Computed values

According to DD-RSH-CAM, O-site B in trigonal yttrium oxide fluoride (remark: this charge state isn't settled) has a nearest-neighbour B–Y distance, charge state -1 of 2.32 Å, an off-center displacement of B (charge state -1) of 0.10 Å, a nearest-neighbour B–Y distance, charge state -2 of 2.23 Å, an off-center displacement of B (charge state -2) of 0.05 Å, a nearest-neighbour B–Y distance, charge state -3 of 2.25 Å and an off-center displacement of B (charge state -3) of 0.07 Å.